We ran r²SCAN on substitutional Si on Mo sites at the (103)[010] symmetric tilt grain boundary of C11b-MoSi2 (substituting on the most open Mo site, one antisite atom per 0.99 nm²) (remark: not checked against measurements) and found that its segregation energy from a substitutional site in bulk MoSi2 (negative if bound) is -0.86 eV.